## TiNi3Si4 (space group Pmc21, orthorhombic), substitutional Sb on the Si site (Sb_{Si}) (site 3 of 4), doped with 12.5% antimony
HISS results
density of states within about 0.4 eV of the Fermi level: 0.282 states/eV per atom

## TiTaMoRh (space group F-43m), (110) surface, 6.6 Å film
PET-OMAD-S (machine-learned potential) results
surface energy: 2.58 J/m²

## TaWMoP3 (space group R3), Zr substituting for Ta, 1 in 4
r2SCAN+SOC results
substitution energy: -0.61 eV

## PtZnIn, (110) film, ~11 Å thick, outermost In replaced by Sn
GGA-PBEsol results
work function: 4.48 eV

## HfRh2Zn (space group Fm-3m, cubic)
r2SCAN+SOC results
density of states within about 0.4 eV of the Fermi level: 0.243 states/eV per atom

## ScNi2Ga (space group Fm-3m), (110) surface, 4.2 Å film
HSE06 results
calculated band gap: 0.00 eV

## Bi2InS4I (space group C2/m)
GGA-PBEsol results
volume: 26.6 Å³ per atom

## Fe3Ni8 (space group C2/m), (001) surface, 8.6 Å film
r²SCAN results
mean distance to the nearest neighbour: 2.422 Å
distance between the film's outermost nuclei: 7.671 Å
shortest distance between two atoms: 2.377 Å

## Mg5CdSSe5 (space group P31m, trigonal)
SevenNet-0 (machine-learned potential) results
elastic Debye temperature: 245.9 K

## MoPt3 (space group P63/mmc)
HSE06 results
volume: 15.0 Å³ per atom

## ScAgP2Se6, sheet
HSE06 results
electron affinity: 3.63 eV

## LaYIn6 (space group P4/mmm, tetragonal), substitutional Zn on the In site (Zn_{In}) (next to 8 In, 2 La and 2 Y), 1/24 substitution
r²SCAN results
density of states within about 0.4 eV of the Fermi level: 0.434 states/eV per atom